crystal & theory & remark & reaction energy (each species adsorbed separately) [eV] \\
\hline
the reaction CH2C* → CHC* + H* on Ru(0001) & r2SCAN+rVV10//rev-vdW-DF2 & not checked against measurements & -0.18 \\